DFT results

With DFT-r2SCAN, we obtain for NdRh₃Si₂ (space group P6/mmm) a stiffness matrix element C11 of 319 GPa, a stiffness matrix element C12 of 87.0 GPa, a stiffness matrix element C13 of 124 GPa, a stiffness matrix element C33 of 370 GPa and a stiffness matrix element C44 of 95.7 GPa.
With DFT-r2SCAN, we obtain for LiSr₂InGe₂ (space group Pnma) a stiffness matrix element C44 of 41.0 GPa, a stiffness matrix element C55 of 32.9 GPa and a stiffness matrix element C66 of 40.4 GPa.
Calculations on Ti₂Zn₃In₃ (space group Pmmm) with DFT-r2SCAN yield a stiffness matrix element C44 of 60.0 GPa, a stiffness matrix element C55 of 62.2 GPa and a stiffness matrix element C66 of 64.6 GPa.
With r2SCAN+rVV10, we obtain for Sn₂SeS₃ (space group Pmn2₁) a stiffness matrix element C44 of 8.9 GPa, a stiffness matrix element C55 of 8.8 GPa and a stiffness matrix element C66 of 46.7 GPa.
With DFT-r2SCAN, we obtain for Hf₂TiNiIr₂Al₃ (space group Amm2) a stiffness matrix element C44 of 83.7 GPa, a stiffness matrix element C55 of 115 GPa and a stiffness matrix element C66 of 118 GPa.
Calculations on ZrCoRhGa (space group F-43m) with DFT-r2SCAN yield a stiffness matrix element C11 of 244 GPa, a stiffness matrix element C12 of 140 GPa and a stiffness matrix element C44 of 83.7 GPa.
With DFT-r2SCAN, we obtain for TaNb₃Ni₂ (space group Fmm2) a stiffness matrix element C11 of 345 GPa, a stiffness matrix element C12 of 145 GPa, a stiffness matrix element C13 of 138 GPa, a stiffness matrix element C22 of 301 GPa, a stiffness matrix element C23 of 192 GPa and a stiffness matrix element C33 of 299 GPa.
With r2SCAN+rVV10, we obtain for Sr₄GeSe₅ (space group I4) a stiffness matrix element C11 of 100 GPa, a stiffness matrix element C12 of 22.7 GPa, a stiffness matrix element C13 of 14.1 GPa, a stiffness matrix element C33 of 104 GPa, a stiffness matrix element C44 of 11.4 GPa and a stiffness matrix element C66 of 27.4 GPa.
With r2SCAN+rVV10, we obtain for Mg₂TeS (space group R3m) a stiffness matrix element C11 of 73.5 GPa, a stiffness matrix element C12 of 34.0 GPa, a stiffness matrix element C13 of 30.3 GPa, a stiffness matrix element C33 of 82.4 GPa, a stiffness matrix element C44 of 13.2 GPa and a stiffness matrix element C14 of -6.8 GPa.
Calculations on TaWSi (space group Pnma) with DFT-r2SCAN yield a stiffness matrix element C11 of 380 GPa, a stiffness matrix element C12 of 237 GPa, a stiffness matrix element C13 of 160 GPa, a stiffness matrix element C22 of 314 GPa, a stiffness matrix element C23 of 172 GPa and a stiffness matrix element C33 of 453 GPa.
Calculations on calcium indate (space group Pnma) with DFT-r2SCAN yield a stiffness matrix element C11 of 213 GPa, a stiffness matrix element C12 of 88.8 GPa, a stiffness matrix element C13 of 103 GPa, a stiffness matrix element C22 of 302 GPa, a stiffness matrix element C23 of 97.1 GPa and a stiffness matrix element C33 of 269 GPa.
Calculations on YAu₃Al (space group P2₁/m) with DFT-r2SCAN yield a stiffness matrix element C46 of 7.6 GPa.
Calculations on Co₃O₂F₄ (space group P2₁/c) with r2SCAN+U yield a stiffness matrix element C44 of 61.9 GPa, a stiffness matrix element C55 of 58.6 GPa, a stiffness matrix element C66 of 96.2 GPa, a stiffness matrix element C15 of -4.8 GPa, a stiffness matrix element C25 of 5.9 GPa and a stiffness matrix element C35 of -2.1 GPa.
With DFT-r2SCAN, we obtain for UNi₂P₂ (space group I4/mmm) a stiffness matrix element C11 of 269 GPa, a stiffness matrix element C12 of 65.8 GPa, a stiffness matrix element C13 of 113 GPa, a stiffness matrix element C33 of 134 GPa, a stiffness matrix element C44 of 64.1 GPa and a stiffness matrix element C66 of 67.7 GPa.
Calculations on Ta₂V₃Si (space group R3̄m) with DFT-r2SCAN yield a stiffness matrix element C11 of 283 GPa, a stiffness matrix element C12 of 150 GPa, a stiffness matrix element C13 of 157 GPa, a stiffness matrix element C33 of 392 GPa, a stiffness matrix element C44 of 107 GPa and a stiffness matrix element C14 of 12.2 GPa.
Calculations on WMnB (space group Pnma) with DFT-r2SCAN yield a stiffness matrix element C11 of 564 GPa, a stiffness matrix element C12 of 241 GPa, a stiffness matrix element C13 of 143 GPa, a stiffness matrix element C22 of 489 GPa, a stiffness matrix element C23 of 186 GPa and a stiffness matrix element C33 of 574 GPa.
Calculations on ZnScInO₄ (space group Imma) with DFT-r2SCAN yield a stiffness matrix element C11 of 270 GPa, a stiffness matrix element C12 of 95.0 GPa, a stiffness matrix element C13 of 117 GPa, a stiffness matrix element C22 of 263 GPa, a stiffness matrix element C23 of 128 GPa and a stiffness matrix element C33 of 228 GPa.
With DFT-r2SCAN, we obtain for La₅Rh₃Al₂ (space group I2₁3) a stiffness matrix element C11 of 104 GPa, a stiffness matrix element C12 of 49.4 GPa and a stiffness matrix element C44 of 14.0 GPa.
Calculations on Y₂ScS₃ (space group P3̄m1) with DFT-r2SCAN yield a stiffness matrix element C11 of 165 GPa, a stiffness matrix element C12 of 54.8 GPa, a stiffness matrix element C13 of 82.5 GPa, a stiffness matrix element C33 of 140 GPa, a stiffness matrix element C44 of 81.1 GPa and a stiffness matrix element C14 of 35.2 GPa.
Calculations on BaCa2MoN4 (space group Pbca) with DFT-r2SCAN yield a stiffness matrix element C44 of 42.9 GPa, a stiffness matrix element C55 of 34.7 GPa and a stiffness matrix element C66 of 25.6 GPa.
Calculations on Mn2Pd6Pt (space group C2/m) with DFT-r2SCAN yield a stiffness matrix element C46 of -0.8 GPa.
Calculations on BiFeO₄ (space group Cmmm) with r2SCAN+U yield a stiffness matrix element C44 of 89.5 GPa, a stiffness matrix element C55 of 76.9 GPa and a stiffness matrix element C66 of 35.0 GPa.
Calculations on K₂SnCl₄·H₂O (space group Pnma) with DFT-r2SCAN yield a stiffness matrix element C44 of 8.0 GPa, a stiffness matrix element C55 of 6.4 GPa and a stiffness matrix element C66 of 9.1 GPa.
With DFT-r2SCAN, we obtain for aluminum antimonate (space group Pnc2) a stiffness matrix element C11 of 425 GPa, a stiffness matrix element C12 of 146 GPa, a stiffness matrix element C13 of 121 GPa, a stiffness matrix element C22 of 339 GPa, a stiffness matrix element C23 of 167 GPa and a stiffness matrix element C33 of 368 GPa.